Simulation summary

compound  space group  system  method  remark  result
SiH3N(CH3)2 adsorbate on Mo5Si3(110), Si-terminated  -  -  detailed balance with unit sticking on RPBE//rev-vdW-DF2  the same calculation in rev-vdW-DF2 missed its lab check on binding energies; some starts fell apart, so it may be short-lived  log10 of the desorption rate constant in s⁻¹ at 200 °C 12.2; log10 of the desorption rate constant in s⁻¹ at 300 °C 13.1; log10 of the desorption rate constant in s⁻¹ at 400 °C 13.6
wurtzite aluminium nitride  P63mc  N vacancy complexed with a C-on-N substitution (VN–CN), charge +1, spin 1/2, about Cs symmetry, nucleus: Al with 3 N at 1.83 to 1.85 Å, with the most spin, mean of 2 alike  PBEsol on HSE06 geometries  -  ²⁷Al quadrupolar coupling constant 21.9 MHz; Voronoi atomic spin population ρ 0.182 electrons
gaseous InH(NMe2)  -  name: (dimethylamido)hydridoindium  r2SCAN-D4//ωB97X-D3(BJ)  not checked against measurements  vertical IP 7.64 eV; adiabatic ionization energy 6.57 eV; E(neutral) − E(anion) with both at the neutral equilibrium geometry 1.06 eV; adiabatic electron affinity E_ea 1.60 eV; vertical detachment energy (VDE) of the anion 1.81 eV
gaseous Ni(OAc)2  -  name: bis(acetato)nickel  ωB97X-D3(BJ)  a ground state's spin is unsure  ZPE correction 2.832 eV
Cu  Fm-3m  C-O pair (interstitial C and interstitial O), 108-site supercell, 4.34 Å apart, sharing no host neighbours, C beside 6 Cu, O beside 6 Cu  RPBE on rescaled r2SCAN geometries  not checked against measurements; may not be converged with the k-mesh  pair binding energy (positive when binding is favorable) 0.002 eV
free-standing (101) slab of tetragonal (P42/nmc) ZrO2 with 3 cation layers  -  Miller indices based on a 3.6 × 3.6 × 5.2 Å unit cell, relaxed in-plane lattice constants, areas taken before relaxation, unpassivated  LDA on r2SCAN+rVV10 geometries  not checked against measurements  energy of the parent bulk crystal relative to the bulk monoclinic (P21/c) phase 54.7 meV per cation
Rh(111) (clean surface)  -  N atom (in N2; bonded to N) of reacted N2O (split into N2 (on Rh) and O (on Rh)), at a coverage of 1.01/nm²  RPBE ΔSCF on r2SCAN+rVV10 geometries  not checked against measurements; other products may be lower  core-level N 1s binding-energy shift (relative to N bonded to N and O in gaseous N2O, after adding the adsorbate-free surface's work function) -8.39 eV
a-Al2O3 (7.2 OH/nm²)  -  reaction O-H* + MoO2Cl2 → O-MoO2Cl* + HCl at a full inhibitor layer of pyrrole (bound by pyrrole + OH* → C4H4N* + H2O; 2.7 per nm²), 1.11 nm² slab cell, gas phase at 10 Pa  transition-state theory on rev-vdW-DF2//r2SCAN+rVV10  not checked against measurements; one patch of a glass that a learned potential made; the slab has a lower form; with estimated vibrations  log10 of the net turnover frequency in s⁻¹ at 250 °C, neglecting competing reactions -2.4; log10 of the net turnover frequency in s⁻¹ at 400 °C, neglecting competing reactions -2.0; log10 of the net turnover frequency in s⁻¹ at 550 °C, neglecting competing reactions -1.7
titanium mononitride (TiN)  Fm-3m  free-standing 0.75 nm diameter [110] nanowire, 14 atoms per unit cell, composition Ti7N7, T = 300 K, transport along the wire axis  DFT-r2SCAN  not checked against measurements; magnetic here, unlike the bulk, perhaps spuriously  ballistic conductance for a Fermi level shift of -0.2 eV 2.54 G₀; ballistic conductance for a Fermi level shift of -0.1 eV 2.47 G₀; ballistic conductance for a Fermi level shift of +0.1 eV 1.52 G₀; ballistic conductance for a Fermi level shift of +0.2 eV 1.98 G₀
gaseous SiMe3(dmae)⁺  -  doublet, cation of: (2-dimethylaminoethoxy)trimethylsilane  ωB97X-D3(BJ)  -  largest C–Si–N bond angle 115 degrees; C-Si-O bond angle (min.) 104 degrees; largest C–Si–O bond angle 108 degrees; θ(N–Si–O) 6 degrees
gaseous BH3(NMe3)⁺  -  doublet, cation of: trihydrido(trimethylamine)boron  ωB97X-D3(BJ)  -  largest H–B–N bond angle 120 degrees
OH-terminated amorphous WO3 (4.1 groups/nm², a model for natively oxidized W) compared to OH-terminated amorphous HfO2 (6.7 groups/nm²)  -  initial uptake of tetrakis(dimethylamido)hafnium after the inhibitor butanethiol (100 Pa; a full layer wherever it stays), precursor pressure of 10 Pa  transition-state theory on rev-vdW-DF2//r2SCAN+rVV10 (no better than guessing on published processes)  this method missed its lab check on sticking probabilities; first steps on ideal surfaces, not a film's selectivity; one patch of a glass that a learned potential made; the limits are for a further step that takes 1 s or no time; this approach missed its lab check on selectivity; uptake on HfO2 may be too low; uptake on oxidised W is rough  lower-bound log₁₀ uptake-rate ratio, oxidised W/HfO2, at 150 °C 0.0; lower-bound log₁₀ uptake-rate ratio, oxidised W/HfO2, at 250 °C 0.3; upper limit of log10 of the uptake rate on oxidised W over that on HfO2 at 150 °C 9.2; upper limit of log10 of the uptake rate on oxidised W over that on HfO2 at 250 °C 9.6
loss of one H atom from adsorbed SiH4 to the Mo(110) surface, leaving SiH3* and H*, at an oxygen precoverage of 10.7 atoms per nm²  -  periodic surface cell of 1.12 square nanometres  RPBE//rev-vdW-DF2  the layer has a lower arrangement that the search missed; it binds differently on the clean surface; the clean surface's value is doubtful  ΔE_a,app (covered − clean), with gas-phase reference states 2.42 eV
surface reaction CH2OH_ads → CHOH_ads + H_ads on RhAl(110), Al/Rh termination  -  -  harmonic transition-state theory on r2SCAN+rVV10//rev-vdW-DF2  the same calculation in rev-vdW-DF2 missed its lab check on barriers  log₁₀ of the forward rate constant k_f (s⁻¹) at 200 °C 7.3; log₁₀ of the forward rate constant k_f (s⁻¹) at 300 °C 8.3; log₁₀ of the forward rate constant k_f (s⁻¹) at 400 °C 8.9; log10 k_b (s⁻¹ per site, unit coverages) at 300 °C 7.8
hafnium dioxide (HfO2)  Pca21  O vacancy complexed with a N-on-O substitution (VO–NO), most stable configuration of each charge state  DFT-HSE06  its two charges lie on unlike sites or axes; not checked against measurements  acceptor ionization energy (0/-1) 4.15 eV; linear pressure coefficient of ε(0/-1) − E_VBM 0 meV/GPa; shift per unit pressure of the (0/-1) trap depth measured from the conduction band edge, E_C − E_T 9 meV/GPa
the aqueous conversion of [Al(HO2)3(H2O)3] (octahedral, singlet, ligand bound by 3 O, protonated at O ×3) to [Al(HO2)3(H2O)2] (trigonal bipyramidal, singlet, ligand bound by 3 O, protonated at O ×3)  -  balanced by liquid water; ligand, in any protonation state: peroxide  ωB97M-V/SMD//B3LYP-D4 with no outer waters  not checked against measurements  change in standard Gibbs free energy at 25 °C -5.3 kJ/mol
Ir(111), with a quarter layer of O in fcc hollows (2×2)  -  N atom (bonded to H, N and C; donating an H bond to O) of intact adsorbed benzotriazole, coverage 0.98 per nm²  PBEsol ΔSCF on r2SCAN+rVV10 geometries  not checked against measurements  core-level N 1s binding-energy shift (relative to N bonded to H, C and N in gaseous benzotriazole, after adding the adsorbate-free surface's work function) -0.77 eV
Ru_W point defect in suspended monolayer 2H-WS2  -  -  DFT-HSE06  such sites, shapes and spins missed their lab check  total magnetic moment (spin only) in charge state +2 0.0 μ_B; shortest Ru–S bond length, charge state +2 2.37 Å; net atomic charge of Ru from Bader analysis, charge state +2 0.52 e; total magnetic moment (spin only) in charge state +1 1 μ_B; shortest Ru–S bond length, charge state +1 2.33 Å; net atomic charge of Ru from Bader analysis, charge state +1 0.55 e
a-TiO2 (4.1 OH/nm²)  -  H2O adsorbed on a full inhibitor layer of trimethoxy(propyl)silane (bound by Si(nPr)(OMe)3 + H* → SiC5H13O2* + CH4O; 2.0 per nm²), 1.46 nm² periodic slab model  transition-state theory on HSE06-D3(BJ)//r2SCAN+rVV10  r2SCAN+rVV10 missed its lab check on layers' densities and losses; one patch of a glass that a learned potential made; the reference surface relaxed to a lower form  activation energy for molecular desorption from the Arrhenius equation at 250 °C 0.68 eV; 150 °C rate constant for desorption as the intact molecule, as log10(k/s⁻¹) 8.1; 250 °C rate constant for desorption as the intact molecule, as log10(k/s⁻¹) 9.6; 350 °C rate constant for desorption as the intact molecule, as log10(k/s⁻¹) 10.7; 450 °C rate constant for desorption as the intact molecule, as log10(k/s⁻¹) 11.4
amorphous Ga-Zn oxide (Ga:Zn = 5:1)  -  Ga atom (neighbours O at 1.82, 1.87, 1.94 and 1.97 Å; nearest metal Ga at 2.84 Å; 1.64 Å from the defect) at an O vacancy holding one H (charge 0; as H on metal; the missing O was bonded to 3 Ga; nearest metals Ga at 1.6 Å, Ga at 1.7 Å, Ga at 1.9 Å, Zn at 3.2 Å and Ga at 3.3 Å)  HSE06 on r2SCAN geometries  a learned potential made the glass; this form is never the stable one in HSE06  local s spin magnetization inside the PAW sphere 0.035 electrons; on-site p spin magnetisation within the PAW radius 0.037 electrons; d spin density integrated over the atom's PAW sphere 0.015 electrons
Si2H6 adsorbed on Si-terminated hexagonal MoSi2(10-11)  -  -  optB88-vdW//rev-vdW-DF2  the same calculation in rev-vdW-DF2 missed its lab check  adsorption energy E_ads (negative = bound) -0.46 eV; E_form using SiH4 gas and H2 gas as references -0.33 eV
the gas-phase ion-pair formation e⁻ + SiFBrI → SiBrI⁺ + F⁻ + e⁻  -  -  CCSD(T)//ωB97X-D3(BJ)  not checked against measurements  thermochemical onset at 0 K 10.26 eV
InAs (F-43m) with Cd replacing 3.7% of the In atoms (6.6×10²⁰ cm⁻³)  -  periodic doping, neutral charge state, lattice vectors held at pristine r2SCAN+rVV10 values, SOC off  DFT-r2SCAN  not checked against measurements  hole Fermi energy E_v − E_F of the undoped host at equal hole density in the rigid-band approximation 0.203 eV; g(E_F) of the undoped host in the rigid-band model at equal hole concentration 5e+21 per eV per cm³
an isolated pair of neutral O and Te atoms  -  lowest electronic state found, positive if the Te end is positive  scalar-relativistic r2SCAN  -  electric dipole moment at an internuclear distance of 0.2 Å -1.79 D; electric dipole moment at an internuclear distance of 0.25 Å -2.30 D; electric dipole moment at an internuclear distance of 0.3 Å -2.88 D; electric dipole moment at an internuclear distance of 0.35 Å -3.81 D; electric dipole moment at an internuclear distance of 0.4 Å -4.00 D; electric dipole moment at an internuclear distance of 0.45 Å 1.69 D